formula, space group, case, theory, remark, result
NbV₃O₈, "Cm, No. 8", -, r2SCAN+U, -, nearest neighbours (V–O) 1.64 Å; nearest neighbours (Nb–O) 1.80 Å
Zn₂GeSiP₄, "I4̄, No. 82", "point defect Hᵢ, in the growth environment that most promotes this defect", r2SCAN with HSE06 band edges, -, formation energy with Fermi level in mid gap 1.73 eV
Ca2HfO4, Pbam, "(010) surface, ending in O over Ca, from the bulk band edges", DFT (r2SCAN), -, electron affinity 0.6 eV
K2NaInSb2, Cmce, "(110) surface, ending in K over Sb and Na, from the bulk band edges", r2SCAN+rVV10, -, ionization energy 3.8 eV
ceria (CeO₂), "Fm3̄m, No. 225", "point defect Liᵢ, in the growth environment that most promotes this defect", r2SCAN with HSE06 band edges, further charges may be stable, formation energy with Fermi level in mid gap -0.06 eV
Sr₃Ga₄O₉, "P1̄, No. 2", point defect Gaᵢ, r2SCAN with HSE06 band edges, further charges may be stable, zero phonon line (electron capture at charge +2) 2.40 eV; relaxation energy (electron capture at charge +2) 1.15 eV; mean phonon energy (electron capture at charge +2) 47 meV; lower bound on the Huang Rhys factor (electron capture at charge +2) 24.5; classical barrier to nonradiative capture (electron capture at charge +2) 0.34 eV; emission peak if radiative (electron capture at charge +2) 1.25 eV
SnSb₂Se₅, "P1, No. 1", -, r2SCAN+rVV10, -, volume 33 Å³ per atom
ZnAlSbTe, "R3m, No. 160", "point defect Eu(Zn), in the growth environment that most promotes this defect", r2SCAN+rVV10 with HSE06 band edges, -, formation energy with Fermi level in mid gap 1.99 eV